When FeZnSn2O6 (R3, no. 146) is calculated with PET-OMat-S (machine-learned potential), the c44 is 25.19 GPa, the ν (Hill average) is 0.369, the aggregate compressional wave velocity VP is 5.551 km/s, the polycrystalline transverse sound velocity is 2.530 km/s and the θD^el is 370.2 K.

When MgLaAgSn2 (I-4m2, no. 119) is calculated with PET-MAD-S 1.6 (machine-learned potential), the c44 is 23.15 GPa, the ν (Hill average) is 0.322, the aggregate compressional wave velocity VP is 3.809 km/s, the polycrystalline transverse sound velocity is 1.950 km/s and the θD^el is 221.3 K.

When Sr2CaBN3 (P4/mmm) is calculated with MACE-MPA-0 (machine-learned potential), the c44 is 17.60 GPa, the ν (Hill average) is 0.331, the aggregate compressional wave velocity VP is 5.502 km/s, the polycrystalline transverse sound velocity is 2.765 km/s and the θD^el is 358.9 K.

When zinc metasilicate (R-3c, no. 167) is calculated with rigid-ion Morse (force field), the c44 is 96.07 GPa, the ν (Hill average) is 0.321, the aggregate compressional wave velocity VP is 8.502 km/s, the polycrystalline transverse sound velocity is 4.365 km/s and the θD^el is 706.2 K.

We ran EAM (force field) on CoAgCu5 (R3m, no. 160) and found that its c44 is 24.91 GPa, its ν (Hill average) is 0.386, its aggregate compressional wave velocity VP is 4.233 km/s, its polycrystalline transverse sound velocity is 1.823 km/s and its θD^el is 262.6 K.

We ran SevenNet-0 (machine-learned potential) on ErPdO2 (R-3m, no. 166) and found that its c44 is 12.24 GPa, its ν (Hill average) is 0.396, its aggregate compressional wave velocity VP is 4.399 km/s, its polycrystalline transverse sound velocity is 1.827 km/s and its θD^el is 243.5 K.

We ran PBEsol on SrCd2N2 (P-3m1) and found that its c44 is 61.05 GPa, its ν (Hill average) is 0.268, its aggregate compressional wave velocity VP is 4.960 km/s, its polycrystalline transverse sound velocity is 2.794 km/s and its θD^el is 365.1 K.

We ran PBEsol on ScCo2TaO6 (R3, no. 146) (remark: doubtful: the cells may be in different spin or electronic states, so their differences needn't come from the stated change) and found that its c44 is 78.46 GPa and its highest spin magnetic moment among all atomic sites is 2.059 Bohr magnetons.

When YCu2Ga2 (P4/nmm, no. 129) is calculated with SevenNet-0 (machine-learned potential), the c44 is 24.39 GPa, the ν (Hill average) is 0.404, the aggregate compressional wave velocity VP is 4.187 km/s, the polycrystalline transverse sound velocity is 1.679 km/s and the θD^el is 219.3 K.

When Nb2MoCo (P4/mmm, no. 123) is calculated with MACE-MPA-0 (machine-learned potential), the c44 is 45.06 GPa, the ν (Hill average) is 0.367, the aggregate compressional wave velocity VP is 5.623 km/s, the polycrystalline transverse sound velocity is 2.579 km/s and the θD^el is 345.7 K.

When Sn2SiGeO8 (I-4m2, no. 119) is calculated with SevenNet-l3i5+D3(BJ) (machine-learned potential), the c44 is 76.07 GPa, the ν (Hill average) is 0.309, the aggregate compressional wave velocity VP is 7.265 km/s, the polycrystalline transverse sound velocity is 3.820 km/s and the θD^el is 567.3 K.

When Zn3Hg2SeTe4 (R3m) is calculated with SevenNet-0 (machine-learned potential), the c44 is 10.98 GPa, the ν (Hill average) is 0.362, the aggregate compressional wave velocity VP is 2.964 km/s, the polycrystalline transverse sound velocity is 1.377 km/s and the θD^el is 146.8 K.

We ran PET-OMat-S (machine-learned potential) on MoFe2Ni5 (I4/mmm, no. 139) and found that its c44 is 125.8 GPa, its ν (Hill average) is 0.306, its aggregate compressional wave velocity VP is 5.765 km/s, its polycrystalline transverse sound velocity is 3.049 km/s and its θD^el is 448.8 K.

We ran MACE-MPA-0 (machine-learned potential) on Ti5IrGa2 (I4/mmm, no. 139) and found that its c44 is 56.22 GPa, its ν (Hill average) is 0.352, its aggregate compressional wave velocity VP is 4.997 km/s, its polycrystalline transverse sound velocity is 2.390 km/s and its θD^el is 318.4 K.

When tantalum monoarsenide (Fm-3m, no. 225) is calculated with optB88-vdW, the c44 is 15.69 GPa and the ν (Hill average) is 0.360.

When ScHfCoZn (P4mm) is calculated with MACE-MPA-0 (machine-learned potential), the c44 is 44.74 GPa, the ν (Hill average) is 0.289, the aggregate compressional wave velocity VP is 4.185 km/s, the polycrystalline transverse sound velocity is 2.279 km/s and the θD^el is 294.9 K.